crystal; space group; theory; mean atomic volume [Å3/atom]
MgMo2O4; Fd-3m; r²SCAN+U; 12.1